intermediate in the aqueous oxidation of the Cd-Se bond of Cd(OH)(H₂O)₂-SeH (a cluster model of CdSe) by H₂O₂, 3 further explicit waters, etchant at 1 mol/L, multistep oxidation; at this point: with the bond whole and a new group other than water on the metal
functional: ωB97M-V/SMD//B3LYP-D4
Wiberg bond order (WBO) of the cadmium–selenium bond to the leaving group: 0.42
IAO atomic charge at the Cd centre: 1.45 e
leaving-selenium IAO charge: -0.77 e